First-principles data

1. Si dangling bond backed by two O and one Si near the SiO₂/Si(110) interface, in the amorphous SiO₂, 1.4 Å away from interface 1: TASK (remark: one site in one model; shallow levels aren't counted) equilibrium charge state at EF = E_VBM of Si 1 e, most stable charge state for a Fermi level at the Si conduction-band edge 0.00 e
2. single Si vacancy in the near-interface region of Si₄O₅N₂ on (001)-oriented Si, 1.8 Å deep on the Si side of interface 2, 4 Si bonds at the site: HSE06 (remark: one site in one model; shallow levels aren't counted; includes a wider rearrangement of the stack) equilibrium charge state at EF = E_VBM of Si 0.00 e, most stable charge state for a Fermi level at the Si conduction-band edge -1 e
3. interstitial H near the interface of HfO2/SiO2 on Si(001), 0.7 Å into the Si from interface 1, the upper (001) face of Si against SiO2, bonded to 2 Si at charge +1, bonded to 1 Si at charge -1: HSE06 (remark: one site in one model; shallow levels aren't counted) equilibrium charge state at EF = E_VBM of Si 1 e, most stable charge state for a Fermi level at the Si conduction-band edge -1 e
4. N(Si)2 dangling-bond defect near the Si(001)/Si₃N₄ interface, in the amorphous Si₃N₄, 4.4 Å away from interface 1: HISS (remark: one site in one model; shallow levels aren't counted) equilibrium charge state at EF = E_VBM of Si 0.00 e, most stable charge state for a Fermi level at the Si conduction-band edge -1 e
5. vacant O site near the junction of Si₂N₂O with the (001) surface of Si, z = 1.8 Å into a-Si₂N₂O (z = 0 at interface 2), bonding neighbors: 2 Si: HISS (remark: one site in one model; shallow levels aren't counted; a lower state of another sort isn't counted) equilibrium charge state at EF = E_VBM of Si 2 e, most stable charge state for a Fermi level at the Si conduction-band edge 0.00 e
6. interstitial H near the interfaces of the Hf₀.₅Zr₀.₅O₂/SiO₂ stack on Si(001), 1.4 Å into the amorphous Hf0.5Zr0.5O2 from interface 3, the second interface of SiO2 with Hf0.5Zr0.5O2, bonded to 1 O at charge +1, bonded to 2 Hf + 1 Zr at charge -1: HSE06 (remark: one site in one model; shallow levels aren't counted; includes a wider rearrangement of the stack; its depth differs with its charge) equilibrium charge state at EF = E_VBM of Si 1 e, most stable charge state for a Fermi level at the Si conduction-band edge -1 e
7. near-interface trivalent silicon (two Si back bonds, one O back bond), Al₂O₃/SiO₂ bilayer on Si(001), 0.5 Å from the bottom SiO₂/Si(001) interface (interface 4), on the Si side: r2SCAN (remark: one site in one model; shallow levels aren't counted) equilibrium charge state at EF = E_VBM of Si 1 e, most stable charge state for a Fermi level at the Si conduction-band edge 0.00 e
8. O vacancy with added H near the HfO₂/Si(001) interface, 0.3 Å into the amorphous HfO2 from interface 1, the upper (001) face of Si against HfO2: TASK (remark: one site in one model; shallow levels aren't counted; the passivant doesn't stay bonded at the defect; includes a wider rearrangement of the stack; its depth differs with its charge) equilibrium charge state at EF = E_VBM of Si 3 e, most stable charge state for a Fermi level at the Si conduction-band edge -1 e
9. Si_2O≡Si dangling bond near the Si(001)/Al₂O₃ interface, d = 0.6 Å into Si, interface 1: upper Si(001)/Al₂O₃: HSE06 (remark: one site in one model; shallow levels aren't counted) equilibrium charge state at EF = E_VBM of Si 1 e, most stable charge state for a Fermi level at the Si conduction-band edge -1 e